DFT results

adsorbate-free Pt (111) facet, surface Pt atom (bonded to 9 Pt, and to Mo of the adsorbate; level with the adsorbate-free surface's top heavy atom) beside the adsorbed product of the step MoO2Cl2 → MoOCl2* + O*, coverage 0.94 per nm² | r²SCAN+rVV10 (remark: the program warned about the relaxation's electronic state; the product may have lower forms) | smallest bonded Pt–Pt distance 2.74 Å | d_max(Pt–Pt) 2.80 Å | interatomic distance of the Pt-Mo bond (substrate to adsorbate) 3.00 Å